Simulation summary

formula; system; method; remark; initial-state O 1s binding-energy shift (relative to its element's mean in the defect-free film) [eV]; initial-state O 1s binding-energy shift (relative to the same atom without the defect) [eV]
amorphous InGaZnO4 of low density (5.53 g/cm³); "O atom (bonded to 2 In and 1 Ga; 3.05 Å from the defect) at interstitial H (charge -1; as a hydroxyl; nearest metals Ga at 2.6 Å, Ga at 2.7 Å, Zn at 2.8 Å, In at 2.9 Å and In at 3.0 Å)"; r2SCAN meta-GGA; "not checked against measurements; a learned potential made the glass; metals trap two of the electrons, and in HSE06 such forms are almost never as stable as charge +1; includes a lasting rearrangement of the glass; without the cell's charged background, about 0.2 eV higher per unit of positive charge; with the core hole its sign may differ"; 0.10; -0.02